Calculated properties

1. tetragonal tantalum germanide (TaGe2) (space group I4/mmm), on the lattice of MoGe2: GGA-PBEsol mean distance to the nearest neighbour 2.697 Å, mean distance from the Ta site to its 10 nearest neighbours 2.706 Å